Simulation summary

With r²SCAN, we obtain for Zn<sub>2</sub>HgMgTe<sub>4</sub> (P3m1) (remark: without LO-TO splitting) a highest optical phonon frequency at Γ of 274 cm^-1.